{"compound": "a-InGaZnO4 (low density, 4.75 g/cc)", "system": "O atom (bonded to 2 In and 1 Ga; 3.56 Å from the defect) at interstitial H (charge -1; as H on metal; nearest metals In at 1.7 Å, Zn at 2.8 Å, Ga at 3.6 Å and Ga at 3.8 Å)", "method": "r2SCAN", "remark": "such values missed their lab check; a learned potential made the glass; usually not the lowest form at this charge", "C_Q (e²qQ/h) of ¹⁷O [MHz]": 5.09, "electric field gradient asymmetry parameter": 0.11}